At the RPBE//r2SCAN+rVV10 level, the etch step H2O2(g) → H2O (near the surface, with no covalent bond to it) + O (on a further Si and a further H), with the surface's Si-H parted (the first reaction of H2O2 near the Si-Si back bond of (*Si)Si(OH)3; once the site has reacted with 2 H2O) on Si(111) with a monolayer of H (one on each outermost Si atom) (1.15 nm² cell) (remark: not checked against measurements) shows an adsorption energy of the pre-reaction complex (negative if exothermic) of -0.20 eV and a reaction energy ΔE$_{r}$ (product relative to isolated reactants) of -4.18 eV.